Computed values

## Y4RuNi3 (P4/mmm), (110) surface, 9.5 Å film
SOGGA results
DOS near EF (about ±0.2 eV): 0.727 states/eV per atom

## MnPdP (No. 129)
PBEsol+SOC results
DOS near EF (about ±0.2 eV): 0.412 states/eV per atom
largest on-site spin moment: 1.877 Bohr magnetons
highest atom-resolved orbital moment mL in absolute value: 0.021 Bohr magnetons

## Zr2TaGe6 (No. 21), (001) facet, film 13.9 angstroms in thickness
r2SCAN results
DOS near EF (about ±0.2 eV): 0.452 states/eV per atom

## Ca3Ni2Ga4 (No. 12), (010) facet, film 4.3 angstroms in thickness
r2SCAN results
DOS near EF (about ±0.2 eV): 0.541 states/eV per atom

## La8AgGa2 (No. 12), (010) facet, film 7.7 angstroms in thickness
r2SCAN results
DOS near EF (about ±0.2 eV): 1.142 states/eV per atom

## PdNiCuIn2 (No. 156)
PBEsol results
DOS near EF (about ±0.2 eV): 0.536 states/eV per atom
G_Hill: 32.61 GPa
E_Hill: 89.78 GPa
elastic stiffness constant C11: 171.6 GPa
elastic stiffness constant C12: 111.2 GPa
elastic stiffness constant C13: 76.73 GPa

## Ba2Ca3Ag2 (No. 12), (001) facet, film 8.8 angstroms in thickness
r²SCAN+SOC results
DOS near EF (about ±0.2 eV): 0.845 states/eV per atom

## Ca4Pt3 (No. 166), (10-11) facet, film 4.1 angstroms in thickness
r2SCAN results
DOS near EF (about ±0.2 eV): 0.245 states/eV per atom

## Ti2Ag3 (P4/nmm), (110) surface, 4.7 Å film
PBEsol results
DOS near EF (about ±0.2 eV): 0.903 states/eV per atom
near-EF spin polarization: -3.10 %
largest on-site spin moment: 0.889 Bohr magnetons

## Mg3TaPd4 (No. 123), (110) facet, film 10.3 angstroms in thickness
PBEsol results
remark: doubtful
DOS near EF (about ±0.2 eV): 0.473 states/eV per atom

## Y3Rh2In (P4/mmm), (110) surface, 4.8 Å film
HSE06 results
remark: doubtful
DOS near EF (about ±0.2 eV): 0.419 states/eV per atom

## ScCoPtGa (No. 216)
mTASK results
DOS near EF (about ±0.2 eV): 0.272 states/eV per atom
⟨vF⟩: 6.472 10⁵ m/s
near-EF spin polarization: 37.28 %
largest on-site spin moment: 1.620 Bohr magnetons

## LaIr2SnSb (No. 129), (100) facet, film 6.6 angstroms in thickness
HSE06 results
DOS near EF (about ±0.2 eV): 0.575 states/eV per atom

## ThSb, (110) slab, thickness of about 11 Å, with substitution of the outermost Th by La
PBEsol results
DOS near EF (about ±0.2 eV): 0.796 states/eV per atom

## TiAu2Zn2 (No. 63)
HSEsol results
DOS near EF (about ±0.2 eV): 0.313 states/eV per atom

## HfTi3C2N2 (P4mm)
PBEsol results
DOS near EF (about ±0.2 eV): 0.278 states/eV per atom
G_Hill: 202.4 GPa
E_Hill: 486.1 GPa
elastic stiffness constant C11: 518.6 GPa
elastic stiffness constant C12: 162.4 GPa
elastic stiffness constant C13: 117.3 GPa

## Hf2Ga5 (P4/mbm), (100) surface, 14.0 Å film
r2SCAN results
DOS near EF (about ±0.2 eV): 0.640 states/eV per atom

## AuCu3Al2 (No. 141), (001) facet, film 17.2 angstroms in thickness
BEEF-vdW results
DOS near EF (about ±0.2 eV): 0.291 states/eV per atom

## Y3PtAu2In3 (P-62m), (10-10) surface, 19.9 Å film
HSE06 results
remark: doubtful
DOS near EF (about ±0.2 eV): 0.455 states/eV per atom

## Pt2Pd3Cu (No. 123)
PBEsol results
DOS near EF (about ±0.2 eV): 1.548 states/eV per atom

## YHfSb, (100) slab, roughly 8 angstroms thick, using the ordered phase's crystallographic axes
r2SCAN results
DOS near EF (about ±0.2 eV): 1.075 states/eV per atom

## HfIrSn (No. 216), (110) facet, film 11.1 angstroms in thickness
HSE06 results
DOS near EF (about ±0.2 eV): 0.510 states/eV per atom

## AgAl (No. 12), (100) facet, film 4.1 angstroms in thickness
HSEsol results
remark: doubtful
DOS near EF (about ±0.2 eV): 0.374 states/eV per atom

## CaLa2Ru (No. 12), (100) facet, film 6.3 angstroms in thickness
r2SCAN results
DOS near EF (about ±0.2 eV): 0.796 states/eV per atom

## ScNiSi3 (No. 65), (100) facet, film 5.7 angstroms in thickness
r2SCAN results
DOS near EF (about ±0.2 eV): 0.458 states/eV per atom

## LaCo2 (No. 191)
PBEsol results
DOS near EF (about ±0.2 eV): 0.995 states/eV per atom
⟨vF⟩: 2.094 10⁵ m/s
near-EF spin polarization: -60.05 %
largest on-site spin moment: 0.799 Bohr magnetons

## HfNb2VC4 (No. 139), (100) facet, film 11.1 angstroms in thickness
rev-vdW-DF2 results
DOS near EF (about ±0.2 eV): 0.455 states/eV per atom

## VMoN2 (No. 187), (11-20) facet, film 8.4 angstroms in thickness
HSE06 results
DOS near EF (about ±0.2 eV): 0.227 states/eV per atom

## IrAl3 (P42/mnm), (100) surface, 6.5 Å film
r2SCAN results
DOS near EF (about ±0.2 eV): 0.395 states/eV per atom

## SrAu5Zn, (100) slab, thickness of about 11 Å, with substitution of the outermost Au by Ag
PBEsol results
DOS near EF (about ±0.2 eV): 0.376 states/eV per atom

## Cs2NbCl4I2 (No. 139), (100) facet, film 15.4 angstroms in thickness
optB88-vdW results
DOS near EF (about ±0.2 eV): 1.277 states/eV per atom

## HoAu2 (No. 139), (100) facet, film 3.7 angstroms in thickness
PBEsol+SOC results
remark: doubtful
DOS near EF (about ±0.2 eV): 1.398 states/eV per atom